DFT results

PBEsol+DMFT at 600 K gives Ag2MnCl4 (P-42m) a magnetic-ion share of the DOS at whichever edge of that gap has the smaller share of 3 %. PBEsol+DMFT at 600 K gives cubic CsFeO2 a magnetic-ion share of the DOS at whichever edge of that gap has the smaller share of 57 %. PBEsol+DMFT at 600 K gives MnVO3-I (double counting: following, kelvin: 600) a magnetic-ion share of the DOS at whichever edge of that gap has the smaller share of 84 %. PBEsol+DMFT at 600 K predicts that spinel CoFe2O4 (Fd-3m) (double counting: following, kelvin: 600) has a magnetic-ion share of the DOS at whichever edge of that gap has the smaller share of 29 %.